Simulation summary

Within r2SCAN+rVV10, In<sub>2</sub>Mg<sub>3</sub>S<sub>6</sub> in R3 is found to have a nearest neighbours (Mg–S) of 2.36 Å and a nearest neighbours (In–S) of 2.47 Å.
BiKO<sub>3</sub> in Pn-3 was studied in r2SCAN shifted to the HSE06 gap, where its direct absorption at 589 nm equals 0.00 per μm and its efficiency of an ideal solar cell 0.5 μm thick by direct absorption equals 10.1 %.
Tutton salt Rb<sub>2</sub>Ni(SeO<sub>4</sub>)<sub>2</sub>·6H<sub>2</sub>O was studied in r2SCAN+U, where its shear modulus equals 9.8 GPa, its Young's modulus equals 26.2 GPa, its Poisson ratio equals 0.34, its density equals 2.91 g/cm³, its hydrostatic bulk modulus equals 26.8 GPa and its universal anisotropy index equals 0.87.
Cl<sub>5</sub>CsCuMn in C2/c was studied in r2SCAN+U+rVV10, where its volume equals 26.7 Å³ per atom.